Simulation summary

Crystal	Space group	System	Method	Result
ordered In$_{0.25}$Al$_{0.75}$As$_{0.75}$P$_{0.25}$	Amm2	-	B3LYP	calculated minimum vertical band gap 2.494 eV
ordered Tl$_2$Cd$_{0.5}$Hg$_{0.5}$SiS$_4$	P-42m	-	SOGGA11-X	calculated minimum vertical band gap 3.350 eV; optical transition energy (median) 7.389 eV
Y2O2Te	I4/mmm	-1% biaxial strain in the (110) plane	rSCAN	calculated minimum vertical band gap 2.702 eV
Al6P3AsSb2	P3m1	-	DFT (LDA)	calculated minimum vertical band gap 0.473 eV